indium gallium zinc oxide (InGaZnO4) (P2/m, monoclinic), Ga_Zn–Zn_Ga complex, Ga and Zn ordered in rows, charge +1, spin 1/2, about C1 symmetry, nucleus: In with 6 O at 2.15 to 2.21 Å, 4.68 Å from the atom with the most spin / DD-PBE0 on HSE06 geometries (remark: the isotropic part lacks core polarization) / isotropic ¹¹⁵In hyperfine coupling a -12.5 MHz / axial ¹¹⁵In hyperfine coupling b (A∥ = a + 2b) 0.41 MHz
bixbyite In2O3 (Ia-3), Mg on In's site, charge 0, spin 1/2, on the In site with 6 O at a mean 2.19 Å, about C2 symmetry, nucleus: In with 5 O at 2.12 to 2.21 Å, 2.51 Å from the atom with the most spin, mean of 2 alike / DD-PBE0 on HSE06 geometries (remark: a lower, rearranged state exists; the isotropic part lacks core polarization) / isotropic ¹¹⁵In hyperfine coupling a -138 MHz / axial ¹¹⁵In hyperfine coupling b (A∥ = a + 2b) 2.12 MHz